Within r²SCAN, the 15 O atoms (those within 4 Å of the defect) at an O vacancy holding one H (charge +1; as H on metal; the missing O was bonded to 3 In and 1 Zn; nearest metals In at 2.1 Å, In at 2.2 Å, Zn at 2.2 Å, In at 2.4 Å and Ga at 2.9 Å) in amorphous In-Ga-Zn oxide (In:Ga:Zn = 3:1:1) (remark: not checked against measurements; a learned potential made the glass; without the cell's charged background, about 0.2 eV higher per unit of positive charge) is found to have an initial-state ⟨E$_{B}$(defect) − E$_{B}$(no defect)⟩ for the O 1s level of the same atoms of 0.18 eV.

The 10 non-hydroxyl O atoms (those within 4 Å of the defect) at interstitial H (charge -1; as a hydroxyl; nearest metals Zn at 2.5 Å, Zn at 2.6 Å, Zn at 2.7 Å, Zn at 2.7 Å and Zn at 2.8 Å) in amorphous indium zinc oxide with an atomic In:Zn ratio of 1:3 was studied in r²SCAN (remark: not checked against measurements; a learned potential made the glass; it may ionize in a larger cell; metals trap two of the electrons, and in HSE06 such forms are almost never as stable as charge +1; includes a lasting rearrangement of the glass; without the cell's charged background, about 0.2 eV higher per unit of positive charge), where its initial-state ⟨E$_{B}$(defect) − E$_{B}$(no defect)⟩ for the O 1s level of the same atoms equals -0.08 eV.

Within r²SCAN, the 13 non-hydroxyl O atoms (those within 4 Å of the defect) at interstitial H (charge +1; as a hydroxyl; nearest metals In at 2.7 Å, In at 2.8 Å, Zn at 2.8 Å, In at 2.9 Å and In at 3.1 Å) in amorphous indium zinc oxide with an atomic In:Zn ratio of 2:1 (remark: not checked against measurements; a learned potential made the glass; without the cell's charged background, about 0.2 eV higher per unit of positive charge) is found to have an initial-state ⟨E$_{B}$(defect) − E$_{B}$(no defect)⟩ for the O 1s level of the same atoms of 0.08 eV.